Simulation summary

monoclinic ZrO₂, chlorine–fluorine defect pair (Cl_{O}–Fᵢ), charge +1, spin 1/2, on the O site with 3 Zr at a mean 2.09 Å, about C1 symmetry, nucleus: Cl with 1 O at 2.21 Å, 4 Zr at 2.47 to 2.92 Å and 1 F at 2.49 Å, part of the defect, 2.21 Å from the atom with the most spin by PBEsol on HSE06 geometries (remark: this charge is never the stable one; the isotropic part lacks core polarization; in a test radical the isotropic part was over 25% off the all-electron value) -> ³⁵Cl isotropic HFCC 73.6 MHz, A_aniso(³⁵Cl) (A∥ = A_iso + 2A_aniso) 53.3 MHz